| Crystal | System | Method | Remark | Surface-normal component of the infrared intensity per cell [km/mol] |
|---|---|---|---|---|
| α-cristobalite SiO2(101) surface with 4.9 single silanol groups per nm² | band of the Si-O stretch of OH bonded to Ru and Si (one mode per cell) at the reacting site after the step O-H* + Ru(EtCp)(dmpd) → O-Ru(EtCp)* + Hdmpd (dmpd = 2,4-dimethylpentadienyl), 1.6 nm² surface cell | rev-vdW-DF2 | not checked against measurements; the product may have lower forms | 39 |